compound; space group; method; result
YRuRhP2; I-4m2; r2SCAN meta-GGA; "average Bader volume of Y 14.1 Å3; average Bader volume of Ru 16.0 Å3; average Bader volume of Rh 16.0 Å3; average Bader volume of P 15.4 Å3"
Sr2MgGe2O7 melilite; -; HSE06 hybrid DFT; calculated energy band gap 5.49 eV
SrRhSn2; Cmcm; r2SCAN meta-GGA; "Vzz(Sn) 12.8 ×10²¹ V/m²; asymmetry parameter of the electric field gradient at Sn 0.34"
Gd3AsS5Cl2; Cc; r2SCAN meta-GGA; "sulfur 3p occupation number per atom 4.6; barycentre of the filled part of the S 3p band referenced to the valence band edge Ev -1.99 eV; chlorine 3p occupation number per atom 5.5; barycentre of the filled part of the Cl 3p band referenced to the valence band edge Ev -2.83 eV"
BaGa2O3S; Imm2; GW (G₀W₀@r2SCAN); "calculated direct band gap 5.22 eV; VBM quasiparticle weight Z 0.79; quasi-particle pole strength at the conduction band bottom 0.83; calculated Eg (with SOC) 5.16 eV; calculated Eg^dir (with SOC) 5.21 eV"
Ca11Zn6Sb12; C2/m; r2SCAN+rVV10; enthalpy of formation -0.92 eV per atom
NiSeO4; Pmn21; r2SCAN+U; "slope of Eg versus pressure 13.9 meV/GPa; calculated volumetric deformation potential of the energy gap -1.22 eV; calculated slope of the minimum direct gap vs. ln(V/V0) -1.80 eV; fractional change in magnetic moment per fractional change in volume 0.02; inverse volume compressibility 87.9 GPa"
Mg2Rh5AlSi2; P4/mbm; r2SCAN meta-GGA; "Vzz(Mg) 0.83 ×10²¹ V/m²; asymmetry parameter of the electric field gradient at Mg 0.83; magnitude of e²qQ/h at the Mg site 4.02 MHz; highest pure quadrupole resonance frequency of magnesium 1.09 MHz; Vzz(Al) 0.83 ×10²¹ V/m²; asymmetry parameter of the electric field gradient at Al 0.00"